| Crystal | Symmetry | System | Theory | Remark | ¹⁷O quadrupole coupling constant [MHz] | ∫(ρ↑ − ρ↓) dV over the atom's Voronoi cell [electrons] |
|---|---|---|---|---|---|---|
| m-HfO2 | - | N_{O}-Mg_{Hf} pair, charge +2, spin 1/2, on the O site with 3 Hf at a mean 2.08 Å, about C1 symmetry, nucleus: O with 1 N at 1.36 Å and 2 Hf at 2.15 to 2.26 Å, 1.36 Å from the atom with the most spin | r²SCAN on HSE06 geometries | - | -11.5 | 0.135 |
| alpha-quartz SiO2 | P3221, #154 | Cu_{i}-Al_{Si} pair, charge -1, spin 1/2, about C2 symmetry, nucleus: O with 1 Si at 1.60 Å, 1 Al at 1.75 Å and 1 Cu at 2.07 Å, 2.07 Å from the atom with the most spin, mean of 2 alike | r²SCAN on HSE06 geometries | this charge is never the stable one | -3.40 | 0.018 |